First-principles data

r2SCAN on r2SCAN+rVV10 geometries run on isolated slab with 6 metal-atom layers built from bulk ferroelectric Pca21 HfO2 in the (001) orientation, polar axis c, 1×2 cell, with 2 × (OH⁻ added on the positive face and H⁺ added on the negative face), doped with 2 Sm for Hf and 1 O vacancy per 52 Å² cell, dopants in the outermost cation layer at the polarization's negative face (remark: the same calculation in r2SCAN+rVV10 missed its lab check; the doped film is only metastable with the dopants in the middle) finished: segregation energy from the film's middle (negative if favorable) = -0.445 eV per Sm